compound & space group & case & functional & remark & result \\
\hline
(110) ScAg4 surface & I4/m & 4.6 Å thick & HSE03 & - & work function 3.98 eV \\
GeSi11 & R3 & Al-on-Ge substitution, substituted fraction x = 1/4 & HSE06 hybrid DFT & doubtful & substitutional energy 1.02 eV \\
Zr4RuPd & P4/mmm & neutral missing Ru atom, 24-atom simulation cell & PBEsol+DMFT & - & largest long-lived d-shell local moment in the paramagnetic state 0.078 μ_B; maximum short-time (τ = 0) d-shell moment 1.485 μ_B \\
hexagonal beta-CuCNS & - & Fe-on-Cu substitution, substituted fraction x = 1/8 & MACE-MPA-0+D3(BJ) (machine-learned potential) & - & substitutional energy 0.64 eV \\
Sn3Ge4Si5 & Pm & P substituting for Ge (next to 2 Ge and 2 Si), 1 in 8 & HSE06 hybrid DFT & - & substitutional energy 0.64 eV \\
ytterbium oxybromide (YbOBr) & P4/nmm & freestanding sheet, 1 ML & rVV10 & - & calculated band-gap energy 0.00 eV \\
titanite-type CaAlSiO4F & - & - & optB86b-vdW & - & electron effective mass 0.49 m_e \\
Ti2VMo5N4 & Pmm2 & neutral missing Ti atom (site 1 of 2), 24-atom supercell, referenced to the pure elements & LAK & doubtful: it includes the strain energy of another functional's geometry & ΔE_f 3.24 eV \\